Computed values

Calculations on the F_i defect in baddeleyite (zirconium(IV) oxide) (N↑ − N↓ equivalent to 2 μB at q = +1 and 1 μB at q = 0, higher-lying local minimum at q = 0) with HSE06 + one-dimensional multiphonon theory (remark: the same atoms are lower as another defect; the host also self-traps holes; from an extrapolated curve; such values missed their lab check badly, and real capture can be far faster) yield a direct multiphonon-emission cross section for valence-band hole capture at 150 K, q = 0 of 3.6e-15 cm².

Calculations on gallium substituting for silicon paired with vanadium substituting for silicon in 4H-carborundum (P63mc, No. 186) (Si_h–Si_k site pair, M(q = 0) = 0 μ_B, M(q = -1) = 1 μ_B) with HSE06 + one-dimensional multiphonon theory (remark: other routes probably dominate; such values missed their lab check badly, and real capture can be far faster) yield a direct multiphonon-emission cross section for valence-band hole capture at 150 K, q = -1 of 1.3e-19 cm², a direct multiphonon-emission cross section for valence-band hole capture at 450 K, q = -1 of 1.3e-19 cm², a C_p (300 K, direct multiphonon capture, defect charge q = -1 before capture) of 8.8e-13 cm³/s and an apparent activation energy E_σ for hole capture at charge -1, from the cross-section near 300 K of 0.01 eV.